{"formula": "Sc3HF2Br3I3", "sg": "#8", "xc": "B3LYP", "remark": "doubtful: it includes the strain energy of another functional's geometry", "energy of mixing from ScHBrI and ScFBrI in the R3m structure [meV/atom]": -4.947}